DFT results

With r2SCAN+rVV10, we obtain for a gain peak (mostly the O-H stretch of hydrogen-bonded OH bonded to Si) in the infrared difference spectrum (after less before, reacting groups only, field normal to the surface, 20 cm-1 line width) of the step O-SiMe3* + MgCp2 → O-Mg(C5H5)* + Si(C5H5)Me3 (earlier: SiMe3(NMe2) binds at O-H and loses NMe2 as HNMe2) on α-cristobalite SiO2(101) surface with 4.9 single silanol groups per nm² (1.6 nm² cell) (remark: such values missed their lab check in r2SCAN+rVV10; the product may have lower forms) a ν̃_harm of 3556 1/cm. With r2SCAN+rVV10, we obtain for the band of the O-H stretch of weakly hydrogen-bonded OH bonded to two Al (the lower in wavenumber of 2 such; one mode per cell) at the reacting site before the step O-SiMe3* + ZnEt2 → O-ZnEt* + SiMe3Et (earlier: SiMe3(NMe2) binds at O-H and loses NMe2 as HNMe2) on (0001)-oriented α-Al2O3 with a hydroxylated surface (15.3 bridging OH sites/nm²) (1.4 nm² cell) (remark: such values missed their lab check in r2SCAN+rVV10) a ν̃_harm of 3853 1/cm and a harmonic wavenumber after deuteration (H → D) of 2804 1/cm.